Within rev-vdW-DF2, decomposition of adsorbed CH3NH to adsorbed CH3 and adsorbed NH on Co/Si-terminated CoSi(100) is found to have a stretched C-N bond length in the TS geometry (bond breaking) of 2.01 angstrom, a TS imaginary mode frequency with a frozen slab (absolute value) of 582 cm-1, a net atomic Bader charges summed over the adsorbate in the transition state of -0.90 e and a ZPE(TS) − ZPE(reactant state) of -0.14 eV.

Within DFT (r2SCAN), Ag-site Mo at the energy barrier top for 1/6[11-2] shear on (111) in silver (Ag) in Fm-3m (remark: not checked against measurements) is found to have a segregation energy at the site closest to the fault plane (negative = bound) of 0.018 eV, a segregation energy at the lowest-energy site near the fault (negative = bound) of 0.001 eV and a change in fault energy per 1% of sites, estimated for a dilute random solid solution of 1.2 mJ/m².

A surface Al atom (bonded to 5 O; 1.5 Å below the adsorbate-free surface's top heavy atom; one of 2 alike) beside reacted SiHCl3 (split into Cl2HSi (on Al and O) and Cl (on Al)) on bare α-Al2O3(0001) (coverage 0.73 per nm²) was studied in r2SCAN ΔSCF on r2SCAN+rVV10 geometries (remark: its lab check passed, but had no case like this; its calibration, in a metal, may not carry over; other products may be lower), where its Al 2p3/2 binding energy (referenced to the vacuum level of the adsorbate-free surface, calibrated to one measured line) equals 78.88 eV.

Within r2SCAN+rVV10, iPrOH adsorbed on bare CoSi2(111), ending in a Si-Co-Si trilayer (coverage 0.91 × 10¹⁴ cm⁻², molecular state) (remark: not checked against measurements) is found to have an adsorption energy E_ads (negative = exothermic) of -0.98 eV.

An O atom (bonded to 1 In, 2 Ga and 1 Zn at 1.85 to 2.45 Å) in amorphous phase of In-Ga-Zn-O with 2:2:1 cation stoichiometry (no defects, quench #3) was studied in HSE06 on r2SCAN geometries (remark: such values missed their lab check; a learned potential made the glass; the sign means little, as η is near 1), where its ¹⁷O C_Q equals -2.94 MHz.

Within rev-vdW-DF2//r2SCAN+rVV10, the reaction CH3O3S* → CH3O2S* + O* at a full inhibitor layer of methanesulfonic acid (bound by MeSO3H → CH3SO3* + ½ H2; 6.1 per nm²) on clean W(110) surface (1.48 nm² surface unit cell) (remark: r2SCAN+rVV10 missed its lab check on layers' densities and losses; the products may lie far above their lowest places) is found to have a reaction energy excluding product desorption of -1.01 eV.

the gas-phase reaction Ti(tBu)4 → TiH(tBu)3 + Me2C=CH2 was studied in transition-state theory on PBE0-D3(BJ) (remark: not checked against measurements), where its log10 of the HPL rate constant k∞ in s⁻¹ at 200 °C equals -5.0, its log10 of the HPL rate constant k∞ in s⁻¹ at 300 °C equals -1.8 and its log10 of the HPL rate constant k∞ in s⁻¹ at 400 °C equals 0.5.

Within PBE0-D3(BJ)//ωB97X-D3(BJ), the gas-phase bond fission of COS yielding CO + S (remark: not checked against measurements) is found to have a bond strength (BDE, 0 K) of 3.50 eV.

the gas-phase DEA pathway from Ga(OH)3 to the fragment anion OH⁻ and its neutral counterpart Ga(OH)2 was studied in PBE0-D3(BJ)//ωB97X-D3(BJ) (remark: not checked against measurements), where its 0 K thermochemical threshold energy equals 2.59 eV.

Within r2SCAN+rVV10//rev-vdW-DF2, the reaction C2H6* → 2 CH3* on Si-terminated MnP-type RhSi(011) (axes b < a < c) (remark: not checked against measurements) is found to have a ΔE_rxn (species adsorbed separately) of -0.98 eV.

Within DFT (r2SCAN), a suspended (111)-oriented film, 0.75 nm in thickness, of AlMo3 in Pm-3n (11 atomic planes, both outermost planes Al, [10-1] transport at 300 K) (remark: not checked against measurements; very sensitive to the Fermi level) is found to have a ballistic conductance per unit width of 1.91 G₀/nm, a conductance per unit cross-section in the ballistic limit of 0.197 ×10¹⁵ S/m², a bulk-normalized ballistic conductance per area of 0.397 and a fraction of bulk conductivity at the same constant scattering time of 0.104.

Within r2SCAN+rVV10, a surface Rh atom (bonded to 9 Rh, and to C of the adsorbate; 0.1 Å above the adsorbate-free surface's top heavy atom) beside intact adsorbed Ru(EtCp)2 on clean Rh(111) surface (surface coverage 1.01 nm⁻²) (remark: partly dissociated, with a bond stretched by over 18%) is found to have a shortest Rh–Rh bond length of 2.65 angstrom, a d_max(Rh–Rh) of 2.77 angstrom and a Rh–C bond length to the adsorbate of 2.09 angstrom.